r2SCAN-D4//ωB97X-D3(BJ) gives the gas-phase dissociative electron attachment e⁻ + SeCl(OtBu) → Se(OtBu) + Cl⁻ (remark: not checked against measurements) a thermochemical threshold energy at 0 K of -0.90 eV.
ωB97M-V//ωB97X-D3(BJ) predicts that the gas-phase dissociative ionization e⁻ + PtMe2(PMe3) → PtMe(PMe3)⁺ + CH3 + 2 e⁻ (remark: not checked against measurements) has a thermochemical threshold energy at 0 K of 8.41 eV.
r2SCAN-D4//ωB97X-D3(BJ) predicts that the gas-phase dissociative electron attachment e⁻ + VH(vinyl)3 → V(vinyl)3 + H⁻ (remark: not checked against measurements) has a thermochemical threshold energy at 0 K of 1.42 eV.
B2GP-PLYP-D3(BJ)//ωB97X-D3(BJ) gives the gas-phase ion-pair formation e⁻ + Mn(CF3)(CO)5 → Mn(CO)5⁺ + CF3⁻ + e⁻ (remark: not checked against measurements) a thermochemical threshold energy at 0 K of 8.77 eV.
B2GP-PLYP-D3(BJ)//ωB97X-D3(BJ) gives the gas-phase dissociative ionization e⁻ + SiCl2(NMe2) → SiCl2 + NMe2⁺ (rearranged) + 2 e⁻ (remark: not checked against measurements) a thermochemical threshold energy at 0 K of 8.07 eV.
B2GP-PLYP-D3(BJ)//ωB97X-D3(BJ) predicts that the gas-phase dissociative electron attachment e⁻ + ScCl3(PMe3) → ScCl3⁻ + PMe3 (remark: not checked against measurements) has a thermochemical threshold energy at 0 K of -0.06 eV.
PBE0-D3(BJ)//ωB97X-D3(BJ) predicts that the gas-phase dissociative ionization e⁻ + W(vtms)(CO)4 → W(CO)4⁺ + SiMe3(vinyl) + 2 e⁻ (vtms: vinyltrimethylsilane) (remark: not checked against measurements) has a thermochemical threshold energy at 0 K of 10.33 eV.
CCSD(T)//ωB97X-D3(BJ) gives the gas-phase dissociative ionization e⁻ + Mg(NH2)(OtBu) → Mg(NH2) + OtBu⁺ (rearranged) + 2 e⁻ (remark: not checked against measurements) a thermochemical threshold energy at 0 K of 10.28 eV.
PBE0-D3(BJ)//ωB97X-D3(BJ) gives the gas-phase ion-pair formation e⁻ + AlCl(NMe2) → AlCl⁻ + NMe2⁺ (rearranged) + e⁻ (remark: not checked against measurements) a thermochemical threshold energy at 0 K of 7.53 eV.
ωB97M-V//ωB97X-D3(BJ) gives the gas-phase dissociative electron attachment e⁻ + Co(CO)2(NO)(NMe3) → Co(CO)(NO)(NMe3)⁻ + CO (remark: not checked against measurements; spin-contaminated) a thermochemical threshold energy at 0 K of 0.64 eV.
PBE0-D3(BJ)//ωB97X-D3(BJ) gives the gas-phase dissociative electron attachment e⁻ + InMe2(iPr-amd) → InMe(iPr-amd) + CH3⁻ (iPr-amd: N,N'-diisopropylacetamidinato) (remark: not checked against measurements) a thermochemical threshold energy at 0 K of 2.78 eV.
ωB97M-V//ωB97X-D3(BJ) predicts that the gas-phase dissociative electron attachment e⁻ + Cu(nacnac)(NH3) → Cu(NH3)⁻ (as loosely held pieces) + nacnac (nacnac: N,N'-dimethyl-2,4-pentanediiminato) (remark: not checked against measurements) has a thermochemical threshold energy at 0 K of 2.92 eV.